Q: What does ωB97M-V/SMD//B3LYP-D4 give for the third transition state in the aqueous cleavage of the B-N bond of B(NH2)(OH)-NHB(NH2)2 (a cluster model of boron nitride) by HF (3 further explicit waters, etchant at 1 mol/L, associative path; at this point: H transfer)?
A: The B–N(leaving group) Wiberg bond index is 0.60, the IAO atomic charge at the B centre is 0.92 e and the IAO atomic charge on the departing N atom is -0.73 e.